Computed values

FeCoPtNi (Pmmm), +1% uniaxial strain along [010] by EAM (force field) -> energy relative to the unstrained cell 0.256 meV/atom, uniaxial stress, positive in tension 0.721 GPa
ScPb2NbO6 (Amm2, no. 38), (001) biaxial strain, ε = -1.5% by MS2 -> volume 13.7 Å³ per atom
RhCuAl (P3m1), at 9 GPa by rev-vdW-DF2 -> density of states within about 0.2 eV of the Fermi level 0.439 states/eV per atom, mean Fermi velocity 5.693 10⁵ m/s
Ba3Al2Si2 (Immm, no. 71), (100) biaxial strain, ε = -1.5% by GGA-PBEsol -> calculated band gap 0.00 eV
B6NP3Sb2 (P3m1, no. 156) by SCAN -> density of states within about 0.4 eV of the Fermi level 0.047 states/eV per atom
FeCrSiGe (P21, no. 4), (100) biaxial strain, ε = -0.5% by GGA-PBEsol -> longest distance from Si to its first shell of neighbours 2.602 Å, strain normal to the (100) plane 0.346 %
ScSn2TaO6 (Amm2, no. 38) by r²SCAN -> density 6.680 g/cm³, mean distance to the nearest neighbour 1.993 Å, lattice constant a 8.012 Å, lattice constant b 5.867 Å, lattice constant c 5.916 Å, mean distance from the Sn site to its 3 nearest neighbours 2.250 Å
NbReS4, atomically thin sheet by LDA -> electron affinity 4.75 eV
PbZnS2 (P3m1, no. 156) by PET-OMat-S (machine-learned potential) -> formation energy -0.53 eV per atom
MoReS6 (P4/m, no. 83) by GGA-PBE -> lowest optical phonon at the zone centre (negative if imaginary) 54.86 cm⁻¹
ordered PbSe0.125Te0.875 (C2/m, no. 12), uniaxially strained by -1.6% along [010] by GGA-PBE -> volume 34.5 Å³ per atom
CaCo2Ge2 (I4/mmm, no. 139), at the lattice parameters of CaPd2Ge2 by GGA-PBEsol -> magnetic moment 0.20 μB per atom
VRh2Sn (I4/mmm), +1% biaxial strain in the (001) plane, other dimensions held by SCAN -> magnetic moment 0.46 μB per atom
SnSi5C6 (P3m1, no. 156) by GGA-PBEsol -> formation energy 0.00 eV per atom
MnNi2Sb (P63/mmc, no. 194) by SevenNet-0 (machine-learned potential) -> formation energy -0.11 eV per atom
CuSnO2 (P4mm, no. 99), (001) biaxial strain, ε = -2.4% by PBE+D3(BJ) -> lattice constant a 3.738 Å, mean distance to the nearest neighbour 1.995 Å, shortest distance from O to its first shell of neighbours 1.913 Å, longest distance from O to its first shell of neighbours 1.913 Å